Calculated properties

crystal	case	functional	nearest Sc neighbor distance of the S solute [Å]	nearest Al neighbor distance of the S solute [Å]	S solute charge from Bader analysis [e]	volume of the Voronoi polyhedron around the S solute [Å³]
S on an Al site at the Σ3 (112)[1-10] symmetric tilt grain boundary of L1_2-ordered Al3Sc	most stable site, one solute atom per 1.64 nm²	r2SCAN	2.60	2.73	-1.56	17.3